Task: estimate the HSE06 on r2SCAN geometries result for α-phase Ga2O3 (space group R-3c) with 6.25% of the Ga atoms replaced by Ta (2.6×10²¹ cm⁻³) (periodic neutral impurities, r2SCAN lattice of the undoped host, spin-orbit coupling neglected) (remark: not checked against measurements).
Answer: calculated energy gap of the pure host crystal 4.616 eV

Q: What does HSE06 on r2SCAN geometries give for 4H-SiC (space group P6₃mc) in which Zn replaces 6.25% of the Si atoms (3.0×10²¹ cm⁻³) (periodically repeated neutral dopants, h site coordinated by 4 C, r2SCAN lattice constants of the pristine host, site symmetry 3m, no SOC) (remark: not checked against measurements)?
A: The calculated energy gap of the pure host crystal is 3.137 eV.

Q: What does TASK on r2SCAN geometries give for Mg-doped AlAs (F-43m, 6.8×10²⁰ cm⁻³, 3.12% of Al sites substituted) (periodic neutral impurities, r2SCAN lattice of the undoped host, spin-orbit coupling neglected) (remark: not checked against measurements)?
A: The calculated energy gap of the pure host crystal is 2.451 eV.

Task: estimate the HSE06 on r2SCAN geometries result for cubic SiC (3C, F-43m) with 3.12% of the silicon atoms replaced by beryllium (1.5×10²¹ cm⁻³) (periodic doping, neutral charge state, lattice vectors held at pristine r2SCAN values, 3m symmetry at the dopant, SOC off) (remark: not checked against measurements).
Answer: calculated energy gap of the pure host crystal 2.223 eV

Task: estimate the r2SCAN result for Si-doped GaSb (F-43m, 5.5×10²⁰ cm⁻³, 3.12% of Sb sites substituted) (periodic impurity array (q = 0), undoped r2SCAN+rVV10 latt. params., w/o SOC) (remark: not checked against measurements).
Answer: calculated energy gap of the pure host crystal 0.506 eV

Task: estimate the LAK on r2SCAN geometries result for tantalum-doped rutile GeO2 (P42/mnm), 6.25% Ge-site substitution, 2.2×10²¹ cm⁻³ (periodic neutral impurities, r2SCAN lattice of the undoped host, spin-orbit coupling neglected) (remark: not checked against measurements).
Answer: calculated energy gap of the pure host crystal 2.866 eV

Q: What does r2SCAN give for Zn2SnO4 (P4122) with 12.5% Ga substitution for Zn (3.1×10²¹ cm⁻³) (ordered neutral dopants, site CN = 6 (O neighbors), undoped-host lattice (r2SCAN), site sym. 2, w/o SOC) (remark: not checked against measurements)?
A: The calculated energy gap of the pure host crystal is 2.006 eV.

Task: estimate the TASK on r2SCAN geometries result for crystalline InGaZnO4 (R3m) containing 7.7×10²⁰ cm⁻³ of substitutional I on 1.56% of the O positions (Ga and Zn in separate layers, periodic neutral dopants, site beside 1 Ga and 3 Zn, undoped r2SCAN lattice, no SOC) (remark: not checked against measurements).
Answer: calculated energy gap of the pure host crystal 2.672 eV

Task: estimate the TASK on r2SCAN geometries result for cubic SiC (3C, F-43m) with 6.25% of the silicon atoms replaced by titanium (3.0×10²¹ cm⁻³) (periodic neutral impurities, r2SCAN lattice of the undoped host, spin-orbit coupling neglected) (remark: not checked against measurements).
Answer: calculated energy gap of the pure host crystal 1.990 eV and calculated HOMO–LUMO gap of the doped supercell over the sampled k-points 2.220 eV

Task: estimate the LAK on r2SCAN geometries result for Mn-doped SiGe (F-43m, 3.7×10²⁰ cm⁻³, 1.56% of Si sites substituted) (ordered alloy supercell, periodic charge-neutral doping, pristine r2SCAN lattice constants, SOC not included) (remark: not checked against measurements).
Answer: calculated energy gap of the pure host crystal 1.111 eV

Q: What does HSE06 on r2SCAN geometries give for Zn2SnO4 (P4122) with W on 12.5% of the Zn sites (3.1×10²¹ cm⁻³) (periodic array of neutral dopants, site beside 6 O, at the undoped r2SCAN lattice, site symmetry 2, no spin-orbit coupling) (remark: not checked against measurements)?
A: The calculated energy gap of the pure host crystal is 3.228 eV.

Task: estimate the r2SCAN result for BAs (space group F-43m) doped with C to 1.1×10²¹ cm⁻³ (3.12% substitution of B) (periodic neutral impurities, r2SCAN lattice of the undoped host, spin-orbit coupling neglected) (remark: not checked against measurements).
Answer: calculated energy gap of the pure host crystal 1.368 eV

Task: estimate the LAK on r2SCAN geometries result for Zn2SnO4 (P4122) with 25% Ge substitution for Sn (3.1×10²¹ cm⁻³) (periodic neutral impurities, r2SCAN lattice of the undoped host, spin-orbit coupling neglected) (remark: not checked against measurements).
Answer: calculated energy gap of the pure host crystal 2.266 eV

Task: estimate the HSE06 on r2SCAN geometries result for In2O3 (space group Ia-3) with 6.25% of the In atoms replaced by B (1.9×10²¹ cm⁻³) (ordered neutral dopants, site CN = 6 (O neighbors), undoped-host lattice (r2SCAN), site sym. 1, w/o SOC) (remark: not checked against measurements).
Answer: calculated energy gap of the pure host crystal 2.587 eV

Q: What does LAK on r2SCAN geometries give for c-Ge (Fd-3m) at a substitutional V doping level of 6.8×10²⁰ cm⁻³ (atomic fraction 1.56%) (periodically doped with neutral impurities, r2SCAN cell parameters from before doping, excluding SOC, CB edge read at the L point) (remark: not checked against measurements)?
A: The calculated energy gap of the pure host crystal is 0.754 eV.

Task: estimate the TASK on r2SCAN geometries result for Si-doped BAs (F-43m, 5.7×10²⁰ cm⁻³, 1.56% of As sites substituted) (periodic neutral impurities, r2SCAN lattice of the undoped host, spin-orbit coupling neglected) (remark: not checked against measurements).
Answer: calculated energy gap of the pure host crystal 1.574 eV

Q: What does TASK on r2SCAN geometries give for cubic SrTiO3 (Pm-3m) with Nb on 3.7% of the Ti sites (6.2×10²⁰ cm⁻³) (periodic array of neutral dopants, at the undoped r2SCAN lattice, no spin-orbit coupling) (remark: not checked against measurements)?
A: The calculated energy gap of the pure host crystal is 2.708 eV.

Q: What does LAK on r2SCAN geometries give for 4H-SiC (P63mc) doped with 7.6×10²⁰ cm⁻³ Zn (1.56% of the Si sublattice) (periodically repeated neutral dopants, h site coordinated by 4 C, r2SCAN lattice constants of the pristine host, site symmetry 3m, no SOC) (remark: not checked against measurements)?
A: The calculated energy gap of the pure host crystal is 3.008 eV.

Q: What does HSE06 on r2SCAN+rVV10 geometries give for 2H-MoS2 (P63/mmc) with Zr on 4.17% of the Mo sites (7.7×10²⁰ cm⁻³) (bulk layered crystal, periodic array of neutral dopants, at the undoped r2SCAN+rVV10 lattice, no spin-orbit coupling) (remark: not checked against measurements)?
A: The calculated energy gap of the pure host crystal is 1.489 eV and the calculated HOMO–LUMO gap of the doped supercell over the sampled k-points is 0.333 eV.